DFT results

Ni6Co14Li [No. 164] by r²SCAN -> mean atomic volume 10.7 A^3/atom
Zr2CS [R-3m] by r²SCAN -> net magnetization 0.00 μB/atom